Simulation summary

At the r2SCAN level, GaAs (F-43m) with Mn replacing 3.12% of the Ga atoms (6.9×10²⁰ cm⁻³) (regular array of uncharged dopant atoms, r2SCAN-optimized cell of the undoped host, site point group -43m, spin-orbit effects omitted) (remark: the same calculation in HSE06 missed its lab check) shows a theoretical change in the band gap (undoped host with as many holes in jellium) of 0.006 eV, a rise of the absorption edge (undoped host with as many holes in jellium) of 0.422 eV, an optical effective mass (undoped host with as many holes in jellium) of 0.411 m_e and a unscreened plasma energy (undoped host with as many holes in jellium) of 1.52 eV.